Computed values

compound & symmetry & case & theory & remark & result \\
\hline
gaseous BiBr & - & name: bismuth monobromide & PBE0-D3(BJ)//ωB97X-D3(BJ) & not checked against measurements & vertical ionization energy 8.07 eV; adiabatic ionization energy 8.05 eV; vertical electron affinity 1.49 eV; adiabatic electron affinity 1.70 eV; anion vertical detachment energy 1.71 eV \\
c-C(CHCH)CHCHCHCH/Ir(211) & - & - & optB88-vdW//rev-vdW-DF2 & the same calculation in rev-vdW-DF2 missed its lab check & formation energy (against CH4(g) and H2(g)) 5.58 eV \\
Al-terminated Al$_{3}$Ta(110) with an adlayer of AlCl & - & slab cell with a surface area of 1.4 nm² & optB88-vdW//rev-vdW-DF2 & not checked against measurements; at best metastable in rev-vdW-DF2 & mean adsorption energy per adsorbate (negative if bound) (0.7 per nm²) -1.41 eV; mean adsorption energy per adsorbate (negative if bound) (7.2 per nm²) -1.83 eV; mean adsorption energy per adsorbate (negative if bound) (10.8 per nm²) -1.61 eV; mean adsorption energy per adsorbate (negative if bound) (11.5 per nm²) -1.50 eV \\
dissociation of adsorbed CH$_{2}$C(NH$_{2}$)NH$_{2}$ into adsorbed CH$_{2}$C(NH)NH$_{2}$ and H on the Ni/Si-terminated NiSi(111) surface & - & - & optB88-vdW//rev-vdW-DF2 & not checked against measurements & reaction energy (each species adsorbed separately) -0.57 eV \\
gas-phase reaction InMe3(NH2Me) → InMe3 + MeNH2 & - & - & ωB97M-V//PBE0-D3(BJ) & this method missed its lab check & bond dissociation enthalpy at 298 K 71.7 kJ/mol; Gibbs energy of reaction at 298 K and 1 bar 27 kJ/mol; Gibbs energy of reaction at 500 K and 1 bar -5 kJ/mol; Gibbs energy of reaction at 700 K and 1 bar -36 kJ/mol \\
pristine p(2×2)-reconstructed Si(100) with buckled dimers & - & surface Si atom (bonded to 3 Si, and to C of the adsorbate; 0.4 Å below the adsorbate-free surface's top heavy atom) beside intact adsorbed Co(CO)3(NO), at a coverage of 0.85/nm² & r2SCAN on r2SCAN+rVV10 geometries & - & Bader charge of Si (ground state) 0.49 e; Bader charge of Si (with the core hole, counting its charge) -0.80 e \\
W at the Σ3(111)[1$\bar{1}$0] coherent twin boundary in fcc Cu & - & replacing Cu, 6.02 solute atoms per nm² & r2SCAN + Landauer transport & this method missed its lab check on pure metals' clean boundaries; the solute hardly binds there; the solute's site lies off the boundary plane; may not be converged & specific resistance added to the clean boundary's 1.34 fΩ m²; specific resistance 1.36 fΩ m²; mean electron reflection probability 60.4 %; Landauer conductance per area 0.4424 ×10¹⁵ S/m² \\
indium gallium oxide (amorphous, 1 In per 2 Ga) & - & In atom (with a share of the trapped electrons; neighbours O at 2.08, 2.15, 2.16, 2.23 and 2.30 Å; nearest metal In at 2.72 Å; 5.31 Å from the defect) at interstitial H (charge -1; as a hydroxyl; nearest metals Ga at 2.4 Å, In at 2.5 Å, In at 2.8 Å, Ga at 2.9 Å and Ga at 3.0 Å) & HSE06 ΔSCF on r2SCAN geometries & not checked against measurements; a learned potential made the glass; it may ionize in a larger cell; metals trap two of the electrons, and in HSE06 such forms are almost never as stable as charge +1; without the cell's charged background, about 0.2 eV higher per unit of positive charge & core-level In 3d binding-energy shift (relative to its element's mean in the defect-free film) -1.04 eV \\
wurtzite AlN (0001) film sandwiched between short-circuited IrO$_{2}$-terminated SrIrO$_{3}$(001) electrodes & - & 8 cation planes thick, cubic perovskite SrIrO3 strained to fit the film, single domain, at the interface that the polarization points away from & r2SCAN+rVV10 & not checked against measurements; an electrode reconstructed; an interface reacted & areal density of contacts from the film's Al to the electrode's Ir 10.7 per nm²; shortest length of contacts from the film's Al to the electrode's Ir 2.52 Å; mean length of contacts from the film's Al to the electrode's Ir 2.97 Å; areal density of contacts from the film's N to the electrode's Sr 8.0 per nm²; shortest length of contacts from the film's N to the electrode's Sr 2.67 Å; mean length of contacts from the film's N to the electrode's Sr 2.83 Å \\
amorphous SiO$_{2}$ surface bearing 4.1 OH groups per nm² & - & reaction O-H* + Hf(OtBu)4 → O-Hf(OtBu)3* + tBuOH (Hf(OtBu)4 = tetrakis(tert-butoxo)hafnium) at a full inhibitor layer of acetic acid (bound by AcOH + OH* → C2H3O2* + H2O; 3.4 per nm²), in-plane cell area 1.45 nm² & r2SCAN+rVV10 & not checked against measurements; one patch of a glass that a learned potential made; the slab has a lower form & reaction energy (from the separated reactants to the adsorbed products) -0.51 eV \\
Ag & Fm$\bar{3}$m & P replacing Ag at the peak of the γ-surface path for a 1/6[11$\bar{2}$] displacement on (111) & PBEsol on r2SCAN geometries & not checked against measurements & segregation energy (on the site nearest the fault plane, negative if bound) -0.083 eV \\
reaction CH2CCH2* → CH2CCH* + H* on tetragonal MoSi2(110) & - & - & non-spin-polarized r2SCAN+rVV10//rev-vdW-DF2 & the same calculation in rev-vdW-DF2 missed its lab check; these minima needn't be the lowest & forward barrier from the local minimum just before the transition state 0.683 eV; reverse barrier from the local minimum just after the transition state 0.193 eV \\
pair of neutral B and Ga atoms in vacuum & - & b = 0 trajectory on the lowest electronic state found, as a function of relative translational energy & scalar-relativistic MP2 & not checked against measurements & distance of closest approach (at 1000 eV) 0.3323 Å; distance of closest approach (at 3000 eV) 0.2029 Å \\
freestanding ZrO$_{2}$ membrane with (101) faces and 8 cation layers, derived from the polar oIII polymorph (Pca2_1) & - & polar axis along c, 3 H$_{2}$O adsorbed on each surface and 1 H⁺ transferred from the positive to the negative surface per 37 Å² cell & r2SCAN+rVV10 & not checked against measurements & surface stress along the cell's 5.06 Å edge (positive if tensile) 0.79 N/m; surface stress perpendicular to the cell's 5.06 Å edge (positive if tensile) 1.07 N/m; magnitude of the shear surface stress along the cell's 5.06 Å edge 0.70 N/m \\
α-quartz GeO$_{2}$ & - & S replacing O (S$_\text{O}$), charge 0, atom: O with 2 Ge at 1.75 Å, 3.0 Å from the defect & HSE06 ΔSCF on r2SCAN geometries & such values missed their lab check & core-level O 1s binding-energy shift (relative to the perfect crystal) -0.24 eV \\
cyclo[CH(SiCl)CHCHCHCH] adsorbed on the Si-terminated (011) surface of MnP-type RhSi (b < a < c) & - & - & rev-vdW-DF2 & - & net Bader charge on the adsorbate -0.80 e; work function change on adsorption (one adsorbate per 1.58 nm²) -0.34 eV; highest harmonic wavenumber of the adsorbate 3107 cm-1 \\
(0001)-oriented β-Si$_{3}$N$_{4}$ with a mixed surface termination of F (6.0 per nm²) and NH (6.0 per nm²) & - & reaction Si* + F* + Hacac(g) → Si(acac)* + HF(g) at a top Si atom (originally bonded to 3 N and 1 F), 1.50 nm² slab cell & HSE06-D3(BJ)//r2SCAN+rVV10 & not checked against measurements & reaction energy of the ligand's uptake 0.48 eV \\
tetragonal HfO$_{2}$ & - & Ti interstitial (Ti$_\text{i}$), dopant-favourable growth limit, μ_Ti − μ_Ti(elemental) = -0.24 eV & r2SCAN with HSE06 band edges & a lower state may be missing; not checked against measurements & formation energy with Fermi level at valence band top (charge +4) -12.64 eV; formation energy with Fermi level at valence band top (charge +3) -9.16 eV; formation energy with Fermi level at valence band top (charge +2) -5.46 eV; formation energy with Fermi level at valence band top (charge +1) -1.14 eV; formation energy with Fermi level at valence band top (charge 0) 3.43 eV; formation energy with Fermi level in mid gap 0.09 eV \\
gaseous GeH3(NEtMe) & - & name: (ethylmethylamino)germane & ωB97X-D3(BJ) & - & zero-point energy 3.670 eV \\
Al(CH$_{3}$)F$_{2}$* → Al(CH$_{3}$)F* + F* on the Al-terminated Al$_{3}$Ti(110) surface & - & - & harmonic transition-state theory on rev-vdW-DF2 & this method missed its lab check on barriers & log10 of the forward rate constant in s⁻¹ (200 °C) 6.9; log10 of the forward rate constant in s⁻¹ (300 °C) 7.9; log10 of the forward rate constant in s⁻¹ (400 °C) 8.7; log10 of the backward rate constant in s⁻¹ (300 °C, per site at unit coverages) 11.7; log10 of the reaction probability per collision from the gas (300 °C) 0.0 \\
bare alpha-Al$_{2}$O$_{3}$ (0001) & - & F atom (bonded to Al of the surface; one of 3 alike) of reacted NF3 (split into NO (with O from the slab, with no bond to the surface) and 3 × F (on Al)), at a coverage of 0.73/nm² & HSE06 ΔSCF on r2SCAN+rVV10 geometries & its lab check passed, but had no case like this; other products may be lower & core-level F 1s binding energy (from the vacuum level of the adsorbate-free surface, calibrated to one measured line) 689.38 eV \\
the aqueous cleavage of the Al-N bond of Al(OH)2(H2O)-NHAl(OH)2(H2O) (a cluster model of AlN) by HF & - & 3 further explicit waters, etchant at 1 mol/L, a path on which the metal first binds the new group & LC-ωPBE-D3(BJ)/SMD//B3LYP-D4 & this method missed its lab check; the metal has fewer neighbors than in many solids, so may react far more easily than its film; the metal may hold too few waters; ωB97M-V's barriers on metals are below measured ones; forms with a further bridge, which can be much lower, were left out & Gibbs energy barrier at 25 °C (largest rise from the reactants or any minimum reached first) 52.1 kJ/mol; log10 of the Eyring rate per bond in s⁻¹ (25 °C, 1 mol/L of etchant) 3.7 \\
MoOF⁺ + O + 2e⁻ channel in electron ionization of gaseous MoO$_{2}$F & - & - & PBE0-D3(BJ)//ωB97X-D3(BJ) & not checked against measurements & thermochemical threshold energy at 0 K 14.58 eV \\
As$_{2}$Se$_{3}$ (amorphous) & - & reaction As-Se + H2O → As-OH + H-Se of one molecule with one As-Se bond, one 2.43 Å bond taken as typical, in a 98° As–Se–As linkage with 3 Se on the attacked As and 2 As on the leaving-group Se, once the product has formed & r2SCAN+rVV10 & a learned potential made the glass & distance from the attacked As to the leaving Se 3.53 Å; distance from the attacked As to the molecule's O 1.79 Å; distance from the molecule's O to the transferred H 5.77 Å; distance from the leaving Se to the transferred H 1.48 Å \\